Simulation summary

Pca21-phase ZrO$_{2}$ doped with 6.25% La and 3.12% Ce (cation-site basis) and containing 1.56% compensating O vacancies (O-site basis) (stress-free, one quasi-random Zr29La2CeO63 cell, uniform polarization reversal with oxygen crossing the cation planes, through Pbcm) was studied in HSE06 on r2SCAN+rVV10 geometries (remark: not checked against measurements), where its polarization switching barrier equals 150.4 meV per formula unit.
Within r2SCAN+rVV10//rev-vdW-DF2, Mo/N-terminated β-Mo$_{2}$N(001) with adsorbed Mo(NH)(CO)$_{4}$ (remark: the same calculation in rev-vdW-DF2 missed its lab check; some starts fell apart, so it may be short-lived) is found to have an E$_{f}$ [Mo(s)/CH$_{4}$(g)/H$_{2}$O(g)/NH$_{3}$(g)/H$_{2}$(g) references] of 4.84 eV.
A Ga atom (neighbours O at 1.87, 1.92, 1.96 and 2.07 Å; nearest metal Zn at 2.94 Å; 1.86 Å from the defect) with the most spin in its sphere at an O vacancy (charge +1; the missing O was bonded to 1 In, 2 Ga and 1 Zn; nearest metals Ga at 1.8 Å, Ga at 1.9 Å, In at 2.2 Å, Zn at 2.2 Å and In at 3.7 Å) in a-InGaZnO (In:Ga:Zn = 2:1:1) was studied in HSE06 on r2SCAN geometries (remark: not checked against measurements; a learned potential made the glass; this method's Ga and In couplings were 30 to 70% too small in two measured radicals; the isotropic part lacks core polarization; this form is never the stable one in HSE06), where its ⁶⁹Ga isotropic hyperfine coupling constant equals 613 MHz, its smallest-magnitude principal value of the ⁶⁹Ga hyperfine tensor equals 577 MHz, its principal value of A(⁶⁹Ga) with the second-largest magnitude equals 580 MHz and its largest-magnitude principal value of the ⁶⁹Ga hyperfine tensor equals 681 MHz.
Au$_{2}$Ca [Imma, No. 74] (r2SCAN structure, axes a < b < c) was studied in r2SCAN+SOC, where its average Fermi velocity equals 8.70 ×10⁵ m/s.
The Al solute atom at the (100) surface of copper [Fm$\bar{3}$m, No. 225] (unreconstructed, with the step along [011], on the vicinal (9 -1 1) surface with terraces 11.4 Å wide, one Al per 7.6 Å of step) was studied in RPBE on rescaled PBEsol geometries (remark: not checked against measurements), where its energetic preference for the best step site over the best terrace site (positive for accumulation at steps) equals 0.10 eV, its change in step line energy upon Al segregation from the terrace to the step edge equals -13 meV/Å, its log10 enrichment factor of the preferred step site over the preferred terrace site from dilute-limit Boltzmann statistics at 25 °C equals 1.7, its log10 enrichment factor of the preferred step site over the preferred terrace site from dilute-limit Boltzmann statistics at 200 °C equals 1.1 and its log10 enrichment factor of the preferred step site over the preferred terrace site from dilute-limit Boltzmann statistics at 400 °C equals 0.8.
Within RPBE, L12 Ga$_{3}$Sc [Pm$\bar{3}$m, No. 221] (remark: not checked against measurements) is found to have a combined area of the spin-up and spin-down Fermi surfaces of 33.4 Å⁻², an average Fermi velocity of 8.83 ×10⁵ m/s and a density of states at the Fermi level of 0.494 states/(eV atom).
Within rev-vdW-DF2, RhCp adsorbed on Rh(111) precovered with 7.9 CO per nm² (1.01 nm² cell) is found to have a q$_{Bader}$(ads) of 0.62 e, a Δφ on adsorption of -1.31 eV and a highest-frequency harmonic mode of the adsorbate of 3160 1/cm.
the reaction IrO(cod)* → IrO* + cod* on Ir(211) (cod: 1,5-cyclooctadiene) was studied in RPBE//rev-vdW-DF2 (remark: this method puts whole depositions too far uphill), where its ΔE of reaction with adsorbates at infinite separation equals -0.94 eV.
Within DFT-r2SCAN, an O atom (bonded to 2 Ga and 1 Zn; 3.34 Å from the defect) at an O vacancy holding one H (charge -1; as H on metal; the missing O was bonded to 1 Ga and 3 Zn; nearest metals Zn at 2.0 Å, Ga at 2.0 Å, In at 2.1 Å, Zn at 2.8 Å and Ga at 2.9 Å) in amorphous InGaZnO$_{4}$ quenched at 3 K/ps (remark: not checked against measurements; a learned potential made the glass; metals trap two of the electrons, and in HSE06 such forms are almost never as stable as charge +1; without the cell's charged background, about 0.2 eV higher per unit of positive charge; with the core hole its sign may differ) is found to have an O 1s BE shift (initial state only) vs. mean O BE of the defect-free film of -0.69 eV and an initial-state ΔBE(O 1s) vs. the same atom without the defect of -0.30 eV.
lone palladium adatom on suspended monolayer 1H-MoS$_{2}$ with a molybdenum monovacancy was studied in rev-vdW-DF2 on r2SCAN+rVV10 geometries (remark: the same calculation in r2SCAN+rVV10 missed its lab check), where its binding energy at the most stable site, relative to the free atom (positive = bound) equals 6.16 eV, its ΔE$_{TS}$ for atom permeation, referenced to the gas-phase atom equals -5.75 eV, its ΔE at the most stable site, relative to an adatom on the defect-free sheet equals -3.82 eV and its relative energy of the pass-through transition state (zero: adatom on pristine sheet) equals -3.40 eV.
Within DD-r2SCAN, Sb on Ge's site next to a vacancy of Ge in diamond-cubic Ge [Fd-3m] (net spin 1 μB at charge 0 and 2 μB at charge -1) (remark: the spin is unsure; depends on the cell's size; such values missed their lab check) is found to have a 0 K emission peak width (FWHM) for capture of a CBM electron by the 0 charge state of 0.04 eV and a free-to-bound emission linewidth at 0 K (hole capture in charge state -1) of 0.01 eV.
The $\mathrm{H_{i}}$-$\mathrm{O_{i}}$ complex in hafnium zirconate [Pc, No. 7] (polar orthorhombic phase, Hf and Zr in alternate (001) planes, charge -1, at a 3-fold site of O, C1 symmetry, local vibrational mode: the highest of 3 found about its light atoms, mainly a stretch of O-H) was studied in DFT-r2SCAN (remark: further local modes may be missing), where its KE(defect H)/KE(mode) equals 0.94 and its KE(defect O)/KE(mode) equals 0.06.
the gas-phase reaction TiHCl⁻ → TiH⁻ + Cl was studied in ωB97M-V//ωB97X-D3(BJ) (remark: not checked against measurements; a ground state's spin is unsure), where its fragmentation energy at 0 K equals 5.15 eV.
the surface reaction AlH$_{2}$Cl_ads → AlH$_{2}$_ads + Cl_ads on RhAl(110), Al/Rh termination was studied in optB88-vdW//rev-vdW-DF2 (remark: this method puts whole depositions too far uphill), where its ΔE of reaction with adsorbates at infinite separation equals 0.54 eV.
4-atom Ru cluster on a free-standing MoS$_{2}$ monolayer with 1/16 of the top-layer S atoms removed (lowest form found, unreacted with the surface) was studied in DFT-PBEsol (remark: the same calculation in r2SCAN+rVV10 missed its lab check; rests on an intact structure that is metastable against reacting with the surface), where its ΔE per atom relative to bulk metal equals 2.32 eV and its E$_{b}$ = (E$_{slab}$ + n E$_{atom}$ − E$_{cluster}$/slab)/n equals 5.45 eV.
Within rev-vdW-DF2, XeF2 adsorbed on TiN(111), with a full layer of O in the places of the next N, and H on one O in three (coverage 1.08 per nm², reacted: split into Xe (unbound) and 2 × F (on Ti), 2 Xe-F bonds opened) (remark: an idealized termination) is found to have a shortest interfacial F-Ti bond, adsorbate F to substrate Ti of 1.81 Å.
The reaction Hf(OtBu)4 → C16H35HfO4* + H* (by C-H scission; Hf(OtBu)4 = tetrakis(tert-butoxo)hafnium) at a full inhibitor layer of acetic acid (bound by AcOH → C2H3O2* + ½ H2; 7.6 per nm²), less one molecule per cell, on bare (0001) face of ruthenium (1.57 nm² cell) was studied in optB88-vdW//r2SCAN+rVV10 (remark: not checked against measurements), where its TS energy relative to separated reactants equals 1.26 eV, its energy barrier with respect to the adsorbed state equals 2.27 eV, its shift of the transition-state energy by the inhibitor, inhibited less uninhibited surface, each at its best site equals 2.98 eV and its E(adsorbed products) − E(separated reactants) equals 0.87 eV.
the gas-phase reaction ReO3(OiPr) → ReO3H + Me2CO was studied in CCSD(T)//PBE0-D3(BJ) (remark: not checked against measurements), where its ΔH(298 K) of reaction equals 128.0 kJ/mol.
gaseous GaMe3(OH2) (name: aquatrimethylgallium) was studied in CCSD(T)//ωB97X-D3(BJ) (remark: not checked against measurements; the ion is at best metastable; a dipole-bound anion wouldn't show in this basis), where its adiabatic electron affinity (AEA) with the anion as a loose complex of fragments equals -0.13 eV.
Within r2SCAN-D4//ωB97X-D3(BJ), the gas-phase dissociative ionization e⁻ + BBr3(SMe2) → BBr2(SMe2) + Br⁺ + 2 e⁻ (remark: not checked against measurements) is found to have a reaction threshold energy from thermochemistry at 0 K of 15.56 eV.
Within B2GP-PLYP-D3(BJ)//ωB97X-D3(BJ), gaseous Pb(OH)2 (name: dihydroxolead) (remark: not checked against measurements) is found to have a vertical IE of 10.09 eV, an adiabatic ionization energy of 9.56 eV, an electron affinity (vertical) of 0.42 eV, an EA (adiabatic) of 0.69 eV and a vertical electron detachment energy of the anion of 0.95 eV.
Within CCSD(T)//ωB97X-D3(BJ), dissociative electron attachment to gas-phase CoClBr$_{2}$ yielding CoClBr⁻ + Br (remark: not checked against measurements; some of this molecule's thresholds have a large triples correction) is found to have a reaction threshold energy from thermochemistry at 0 K of -1.24 eV.
The O atom (of those within 4 Å) whose 1s level changes most at an O vacancy (charge 0) in a-InGaZnO (In:Ga:Zn = 1:1:2) was studied in HSE06 on r2SCAN geometries (remark: such values missed their lab check; a learned potential made the glass; some sites may ionize in a larger cell; some sites aren't minima in HSE06; some sites include a lasting rearrangement of the glass), where its average absolute ¹⁷O quadrupole coupling constant C_Q for 21 sites equals 2.99 MHz, its minimum absolute nuclear quadrupole coupling constant C_Q of oxygen-17 among 21 sites equals 0.90 MHz, its maximum magnitude of the ¹⁷O quadrupolar coupling constant C_Q over 21 sites equals 5.91 MHz, its 1σ width of the distribution of oxygen-17 quadrupolar coupling (C_Q) magnitudes over 21 sites equals 1.27 MHz, its size of the quadrupole coupling C_Q of ¹⁷O (mean over the 4 sites where it's bonded to 1 In, 1 Ga and 2 Zn) equals 2.93 MHz and its average magnitude of C_Q = e²qQ/h for ¹⁷O over the 3 sites with a bonding environment of 1 In and 3 Zn equals 1.33 MHz.
Within r2SCAN-D4//PBE0-D3(BJ), the gas-phase reaction GeMe3(NHEt) → GeHMe3 + HN=CHMe (remark: not checked against measurements) is found to have a one-step activation enthalpy at 298 K of 283.2 kJ/mol.
Within r2SCAN+rVV10, SiCl$_{4}$/IrO$_{2}$(110), clean surface (coverage 0.83 per nm², intact) (remark: the thin slab distorts; at best metastable, as a reacted form is lower in r2SCAN+rVV10) is found to have a surface preparation energy (distortion to the adsorption geometry) of 0.13 eV, an adsorbate strain energy (distortion/interaction analysis) of 0.11 eV, an interaction energy of the deformed adsorbate and surface of -2.01 eV, a ΔE$_{c}$,nl on adsorption (nonlocal dispersion term) of -0.56 eV, a ΔZPE of adsorption of 0.03 eV and a largest harmonic wavenumber of the adsorbed species of 658 1/cm.
Within r2SCAN+rVV10, the reaction N-H* + Hf(NEtMe)4 → N-Hf(NEtMe)3* + HNEtMe (Hf(NEtMe)4 = tetrakis(ethylmethylamido)hafnium) at a full inhibitor layer of acetylacetone (enol) (bound by Hacac + NH2* → C5H7O2* + NH3; 3.4 per nm²), less one molecule per cell, on amorphous Si$_{3}$N$_{4}$ film surface with NH$_{2}$ and NH site densities of 4.3 and 4.3 nm⁻², respectively (1.16 nm² cell) (remark: not checked against measurements; crowded by its periodic images; from a constrained structure, not a true saddle; its edge-sharing tetrahedra may be unusually reactive; one patch of a glass that a learned potential made; the slab has a lower form) is found to have an energy barrier with respect to the adsorbed state of 2.61 eV.
SiC (polytype 4H, P63mc) with 3.8×10²⁰ cm⁻³ of B impurities at 0.781% occupancy of the Si sublattice (periodic array of neutral dopants, site beside 4 C (hexagonal), at the undoped r2SCAN lattice, site symmetry 3m, no spin-orbit coupling) was studied in TASK on r2SCAN geometries (remark: not checked against measurements; another form is close in energy, and other methods may prefer it), where its hole Fermi energy measured down from the top of the valence band equals 0.078 eV and its CBM position above E$_{F}$ equals 2.974 eV.
Within r2SCAN+rVV10, layered hexagonal AlN doped with 8.33 cat% La, held flat (clamped to the wurtzite phase's (0001) plane at -3% biaxial strain, one quasi-random Al44La4N48 cell) (remark: not checked against measurements) is found to have a lattice constant a of 3.084 Å and a c-axis length of 5.460 Å.
The reaction Hf-N + HF → Hf-F + H-N of one molecule with one Hf-N bond in Hf$_{2}$Si$_{2}$O$_{5}$N$_{2}$ in non-crystalline form (at one 2.09 Å bond picked for a low transition state, with the attacked Hf bonded to 3 O and 3 N, and the leaving N to 1 Si and 2 Hf at angles of 111° and 122° to the bond) was studied in r2SCAN on r2SCAN+rVV10 geometries (remark: the same calculation in r2SCAN+rVV10 missed its lab check on reaction energies; a learned potential made the glass; other bonds change too; the search is unsure in glasses with a metal; the molecule falls apart with no barrier; the attacked bond doesn't fully break), where its energy change on reaction, starting from the free gas and the gas-free glass (negative when favoured) equals -1.64 eV.
a free-standing ZrO$_{2}$ slab (parent phase: polar orthorhombic Pca21, orientation: (100), cation layers: 4) (polar axis c, with 2 × (O replaced by 2 F) on each face per 26 Å² cell) was studied in one-shot HSE06 on r2SCAN+rVV10 orbitals and geometries (remark: not checked against measurements; the k-mesh can miss a band edge), where its mean IE of the two faces equals 10.33 eV, its depth of the conduction band minimum below the vacuum level, averaged over both faces equals 4.46 eV and its calculated band gap (counting any surface states) equals 5.87 eV.
fluorine substituting for oxygen in amorphous indium gallium oxide with In:Ga = 3:1 (at an O site originally bonded to In at 2.15 Å, In at 2.16 Å, In at 2.17 Å, In at 2.21 Å) was studied in DD-PBE0 (remark: a learned potential made the glass; not checked against measurements; one site in one model), where its energy of the oxygen vacancy filling reaction with half a molecule of F$_{2}$ (defect charge 0 unfilled and +1 filled, Fermi level at the conduction band minimum, negative if favoured) equals -4.33 eV and its energy of the oxygen vacancy filling reaction with half a molecule of F$_{2}$ (defect charge +2 unfilled and +1 filled, Fermi level at the conduction band minimum, negative if favoured) equals -4.93 eV.
$\mathrm{Cu_{Fe}}$ in bcc elemental iron was studied in DFT-PBEsol, where its on-site magnetic moment of the solute equals 0.1 μB and its total magnetization change on defect formation equals -2.5 μB.